ZrAl intermetallic (space group Cmcm, #63), vacancy–oxygen defect pair (V_Zr–O_i) by PBEsol + defect scattering theory (remark: not checked against measurements; only metastable, as the same atoms are lower as a pair) -> direction-averaged residual resistivity per atomic percent in the dilute limit 51.4 μΩ cm per at.%
titanium silicide (TiSi) (space group Pnma, #62), vacancy–nitrogen defect pair (V_Ti–N_i) by PBEsol + defect scattering theory (remark: not checked against measurements; only the initial slope, as a whole at.% may add far less) -> direction-averaged residual resistivity per atomic percent in the dilute limit 110 μΩ cm per at.%
cobalt silicide (CoSi2) (space group Fm-3m, #225), Pt on Co's site near Co on Si's site by RPBE + defect scattering theory (remark: not checked against measurements) -> Δρ0/c in the dilute limit 24.1 μΩ cm per at.%
Al2Y intermetallic (space group Fd-3m, #227), vacancy–oxygen defect pair (V_Y–O_i) by PBEsol + defect scattering theory (remark: not checked against measurements) -> Δρ0/c in the dilute limit 54.3 μΩ cm per at.%